transition-state theory on r2SCAN+rVV10 gives RuO4 adsorbed on bare Ir(111) surface (1.02 nm² surface unit cell, gas-phase pressure of 10 Pa) (remark: a lower, reacted state exists) a common logarithm of the fraction of sites occupied by the intact molecule at equilibrium at 250 °C, disregarding reactions of 0.0.
HSE06 on r2SCAN geometries gives an O atom (bonded to 2 In and 2 Zn; 2.80 Å from the defect) at an O vacancy (charge +2; the missing O was bonded to 2 In and 1 Ga; nearest metals In at 2.2 Å, Ga at 2.7 Å, Zn at 2.7 Å, In at 2.7 Å and Zn at 3.0 Å) in amorphous In-Ga-Zn oxide (In:Ga:Zn = 2:1:1) (remark: such values missed their lab check; a learned potential made the glass) an electric quadrupole coupling constant C_Q of the O-17 nucleus of -2.79 MHz.